Computed values

CsVF3 (space group R-3m) / r2SCAN+U / volume 16.5 Å³/atom